Computed values

[HSE] In₄Ga₃AlN₈ (#35): calculated largest eigenvalue gap in the neighborhood of the Fermi level = 1.739 eV, calculated HOMO-LUMO energy gap ΔEHL = 1.739 eV
[HSE] GeS2 (I-42d): cell length a = 5.729 angstrom, c = 9.019 angstrom [experiment: a = 5.48, c = 9.14 Å (II)]
[r2SCAN+SOC] NbMoSi (#189), (101̄0) surface, 11.9 Å film: density of electronic states g(E) within roughly 0.2 eV on either side of the Fermi level = 0.547 states/eV per atom
[r2SCAN+D3(BJ)-ATM] Cd₆STe₅ (#156), Ag on the Cd site (site 4 of 6), 1 in 18 (remark: doubtful): total spin magnetic moment of the cell = 0.423 Bohr magnetons, largest on-site spin moment = 0.056 Bohr magnetons
[SOGGA] CaSb₂F₁₂, neutral F monovacancy (site 5 of 6) in a sheet, 30-atom cell (remark: doubtful): electron affinity = 6.90 eV
[SevenNet-l3i5 (machine-learned potential)] Li₂AlBS₄ (#82), Si on the B site, 1 in 8: ΔE_sub = -0.60 eV
[HSE] Cd2HgSe2Te (Cm), (010) surface, 8.8 Å film: mean nearest-neighbour distance = 2.637 angstrom, extent of the slab's atomic coordinates along the surface normal = 7.380 angstrom, shortest nearest-neighbor distance = 2.590 angstrom
[HISS] InSnBr3 (R3c), (11-20) surface, 15.9 Å film: electron affinity = 3.34 eV
[GGA-PBEsol] Ta4Ir (I4/m), Cu substituting for Ir, 1 in 5: density of electronic states g(E) within roughly 0.4 eV on either side of the Fermi level = 0.715 states/eV per atom
[GLLB-SC] HfZrS₆ (#6): directional harmonic mean hole mass ⟨1/mh*⟩⁻¹ = 0.759 m0
[mBEEF] Ti₂Pd₂InGa (#187), neutral Ga monovacancy, 36-atom cell: density of electronic states g(E) within roughly 0.4 eV on either side of the Fermi level = 0.702 states/eV per atom
[r²SCAN] MgTl₂SiSe₄ (#121), (100) surface, 7.9 Å film: ionization potential = 6.07 eV
[rMS-RPBEl] CoNi2Al4 (R-3m), Au substituting for Ni, 1 in 8 (remark: doubtful: it includes the strain energy of another functional's geometry): ΔE_sub = 0.58 eV
[r2SCAN+D3(BJ)] Ti2Sn3S6Se4 (C2/m): density of electronic states g(E) within roughly 0.4 eV on either side of the Fermi level = 0.149 states/eV per atom
[SG4] TaWSe₃Te (#44), neutral W monovacancy, 24-atom cell, from the pure elements (remark: doubtful: it includes the strain energy of another functional's geometry): defect formation enthalpy ΔHf = 3.24 eV
[r²SCAN] HgZn2S2Se (P3m1): volume = 22.7 Å³/atom
[MS-PBEl] Li₂ZnSi (#194), (0001) surface, 12.2 Å film: work function φ = 2.10 eV
[GGA-PBEsol] Ti₆GaN (#148): elastic modulus C33 = 258.9 GPa, elastic modulus C44 = 57.62 GPa, Poisson's ratio (Voigt–Reuss–Hill average) = 0.302, vL (polycrystal) = 6.529 km s⁻¹, polycrystalline transverse sound velocity = 3.475 km s⁻¹, elastic-constant Debye temperature TD = 470.9 K
[optB88-vdW] Ca₂CuO₃ (#71), Ge on the Cu site, 1 in 5: density of electronic states g(E) within roughly 0.4 eV on either side of the Fermi level = 0.178 states/eV per atom
[GGA-PBEsol] TiVO₃ (#11), (100) surface, 9.1 Å film: calculated electronic band gap = 0.00 eV
[r²SCAN] NaBaIrH₆ (#216), neutral Na antisite on the Ir site, 72-atom cell, from the pure elements: defect formation enthalpy ΔHf = 8.31 eV
[r²SCAN] In5N2PAs2 (Imm2), neutral In vacancy (next to 3 N), 30-atom cell: density of electronic states g(E) within roughly 0.4 eV on either side of the Fermi level = 0.331 states/eV per atom
[vdW-DF3-opt2] SiC (#38), (010) surface, 9.4 Å film: work function φ = 4.67 eV [experiment: SiC (phase not stated): work function 3.5 eV (apparent (Richardson) work function, thermionic emission)]
[HISS+SOC] PbZnTe₂ (#156), sheet, 2 layers (remark: doubtful): electron affinity = 4.22 eV
[HSE] V₃WRu₂, (010) film, about 13 Å thick ({110} on the underlying cubic axes), with Co for the outermost Ru: work function φ = 4.79 eV
[GGA-PBEsol] monoclinic wolframite-type CuWO4 (P2/c) (remark: not the ground state): net magnetic moment μ = 0.17 Bohr magnetons per atom
[DFT-LDA] MnRhP (#157), Ru on the Rh site, 1 in 9 (remark: doubtful: it includes the strain energy of another functional's geometry): ΔE_sub = 0.53 eV
[GGA-PBEsol] Ti₇Nb₃ (#12): lowest optical phonon frequency at Γ (imaginary shown as negative) = 51.46 cm-1
[GGA-PBEsol] YRh₂Ga₂ (#129): lowest optical phonon frequency at Γ (imaginary shown as negative) = 40.16 cm-1
[r²SCAN] V₃Mn₂Fe (#123), Cr on the Mn site, 1 in 8 (remark: doubtful): ΔE_sub = 0.41 eV
[DFT-LDA] PtSbS (P213): density of electronic states g(E) within roughly 0.4 eV on either side of the Fermi level = 0.426 states/eV per atom
[PET-OMat-S (machine-learned potential)] MgCd2SeTe2 (Imm2), Hg substituting for Cd (next to 2 Se and 2 Te), 1 in 10: ΔE_sub = 0.75 eV